DFT results

cobalt scandium oxide (CoSc2O4) [P4122] | r2SCAN+U | shear modulus μ: 56 GPa | modulus of elasticity in tension: 151 GPa